The reaction Mo(cht)(CO)2* + H2 → MoH(cht)(CO)2* + H* (with that H on an atom that held the fragment, with further changes of bonds) on amorphous HfO2 with 6.7 OH per nm², carrying the product of Mo(cht)(CO)3 → Mo(cht)(CO)2* + CO (1.19 nm² cell, gas at 10 Pa) was studied in transition-state theory on ωB97M-V//r2SCAN+rVV10 (remark: not checked against measurements; one patch of a glass that a learned potential made; other bonds change too; the precursor's own reaction is doubtful; the reference surface relaxed to a lower form; the saddle may be that of another motion; the surface rearranged as it relaxed; with estimated vibrations), where its base-10 logarithm of the unimolecular rate constant from the adsorbed state in s⁻¹ at 250 °C equals 1.5.
Within transition-state theory on optB88-vdW//r2SCAN+rVV10, the reaction Ru(EtCp)(NC4H4) → Ru(EtCp)* + NC4H4* (Ru(EtCp)(NC4H4) = (ethylcyclopentadienyl)(pyrrolyl)ruthenium) at a full inhibitor layer of butanethiol (bound by BuSH → C4H9S* + ½ H2; 5.6 per nm²) on TiN (100), bare (1.78 nm² slab cell, gas phase at 10 Pa) (remark: not checked against measurements; from a constrained structure, not a true saddle; its electronic state is in doubt; the inhibitors move aside, over an unknown barrier; the reference layer relaxed to a lower form; with estimated vibrations) is found to have a base-10 logarithm of the unimolecular rate constant from the adsorbed state in s⁻¹ at 250 °C of -53.7.